DFT results

Formula & Symmetry & System & Method & Remark & Result \\
\hline
rhombohedral Al$_2$B$_4$Hf$_3$ & R32, rhombohedral & +0.8% uniaxial strain along [1-100] & PET-OMAD-S (machine-learned potential) & - & E$_{strained}$ − E$_{unstrained}$ 0.684 meV atom⁻¹; stress along the uniaxial loading direction (positive for tension) 2.217 GPa \\
monoclinic CdHgMgS$_3$ & Cm, monoclinic & - & DFT (LDA) & - & m$_e$* 0.12 m0 \\
rhombohedral Bi$_2$O$_6$PbSn & R$\bar{3}$, rhombohedral & - & DFT-r2SCAN & - & volume 16.4 Å³ per atom \\
Nb2Co5Ni & Cmmm & - & DFT-r2SCAN & - & volume 12.2 Å³ per atom \\
monoclinic Ga$_2$MgSe$_2$Te$_2$ & C2, monoclinic & - & DFT-r2SCAN & - & formation energy from the elements -0.76 eV atom⁻¹ \\
trigonal RaSe$_3$Sr$_2$ & P$\bar{3}$m1, trigonal & +1% biaxial strain in the (11-20) plane & M05-2X & - & calculated lowest direct bandgap 5.589 eV \\
rhombohedral O$_3$SiZn & R$\bar{3}$c, rhombohedral & - & DFT-PBEsol & - & directional harmonic mean hole mass ⟨1/m$_h$*⟩⁻¹ 1.665 m0; shear modulus (VRH average) 41.51 GPa; Young's modulus (Voigt–Reuss–Hill average) 112.2 GPa; elastic tensor component C$_{11}$ 250.6 GPa; elastic tensor component C$_{12}$ 133.5 GPa \\
monoclinic As$_2$Cr & C2/m, monoclinic & +4.5% uniaxial strain along [001] & PBEsol+DMFT & - & maximum dynamically screened moment of a d shell in the paramagnetic state 0.396 Bohr magnetons; largest instantaneous d-shell magnetic moment 2.014 Bohr magnetons; quasiparticle mass enhancement factor m*/m$_b$ 1.373 \\
rhombohedral ordered Sn$_{0.4}$Si$_{0.2}$Ge$_{0.4}$ & R3m, rhombohedral & - & r2SCAN+SOC & doubtful: it includes the strain energy of another functional's geometry & formation energy from the elements 0.12 eV atom⁻¹ \\
ScAgCd2 & Fm-3m & +1.6% biaxial strain in the (111) plane & TM & - & density of states within about 0.2 eV of the Fermi energy 0.447 states/eV per atom; mean Fermi velocity ⟨v$_F$⟩ 5.572 10⁵ m/s; E$_{strained}$ − E$_{unstrained}$ 5.044 meV atom⁻¹; mean in-plane stress (negative in compression) 3.005 GPa \\
Cd2ZnS3 & P63mc & - & DFT-PBEsol & - & frequency of the lowest Γ-point optical mode (negative values denote imaginary frequencies) 27.44 cm⁻¹ \\
monoclinic B$_2$Ba$_2$CaSe$_6$ & C2/m, monoclinic & - & DFT-r2SCAN & - & volume 27.7 Å³ per atom \\